Simulation summary

Task: estimate the HSE06 result for the (110) surface of Zr2TiAu (P4/mmm) (8.8 Å film).
Answer: N(E) within ~0.2 eV of EF 0.750 states/eV per atom

Task: estimate the optB88-vdW result for the (010) surface of Ti2TaAl3 (Cmmm) (17.8 Å film).
Answer: work function φ 4.17 eV